Calculated properties

With r2SCAN meta-GGA, we obtain for Al2Si2O7 (space group C2/c) a self-trapping energy of the electron polaron of 0.02 eV and a separation between the self-trapped electron level and the bottom of the conduction band of 3.08 eV.